Calculated properties

[r2SCAN+rVV10 (on a learned potential's structures, which DFT didn't relax again where its forces were small, with any size correction from that potential's own relaxations)] VSb2I2 [P-3m1, trigonal], ion: I, by: vacancy, directions: 1: migration energy for vacancy-mediated I diffusion along the most favorable pathway = 1.25 eV
[r²SCAN] VP2 [I4/mcm, tetragonal], (110) surface plane: surface energy per unit area = 1.17 J m⁻²
[r²SCAN] Li2Mg2O3 [R-3m, rhombohedral], (0001) surface plane: surface energy per unit area = 0.52 J m⁻²
[r2SCANh] BaLaCuTiO6 [P4/mmm, tetragonal]: maximum local moment m_max = 0.87 μB, magnetisation μ_0M = 0.00 T
[r²SCAN] NiPt2 [P-3m1, trigonal], (0001) surface plane, slab: large: adsorption energy E_ads of F at the r2SCAN level = 0.84 eV
[r2SCAN+U] Ba2CoMoO6 [Fm-3m, cubic]: overpotential for the oxygen evolution reaction (OER) = 0.52 V, Gibbs free energy change for converting adsorbed OH to adsorbed O = 1.66 eV, Gibbs free energy of OH adsorption = 0.05 eV, distance of the descriptor ΔG(*O) − ΔG(*OH) from 1.6 eV = 0.06 eV
[G0W0 with the Bethe-Salpeter equation (from r2SCAN)] Cs2Ba2SrO4 [P-3m1]: energy of the lowest-lying direct excitonic state at the G₀W₀+BSE level = 2.93 eV, computed exciton binding energy E_b accounted for in the optical band gap = 0.32 eV
[r²SCAN] Na2CaSi [F-43m]: net spin moment = 0.00 μB per atom
[HSE] Li2SrAl2O2N2 [P42/m]: computed energy band gap = 4.80 eV
[r²SCAN] Cu2MgO4 [I4_1/a, tetragonal]: bulk modulus B_0 = 145 GPa
[r²SCAN] KBiO3 [Fd-3m]: bulk modulus B_0 = 92 GPa
[r2SCAN+rVV10] pyrite-type ZnSe2 [Pa-3]: shear modulus μ = 33 GPa, Young's modulus (Y) = 86 GPa
[r²SCAN] La4Si2O8NF [P21]: shear modulus μ = 43 GPa, Young's modulus (Y) = 111 GPa
[r²SCAN] BiBO3 [P2_13, cubic]: net spin moment = 0.00 μB per atom
[HSE06+D3] Bi2SeS2 [R-3m, rhombohedral]: computed energy band gap = 1.23 eV
[r²SCAN] Ca2WTeO8 [P2, monoclinic]: clamped-ion permittivity ε_∞ computed with the r2SCAN functional = 3.69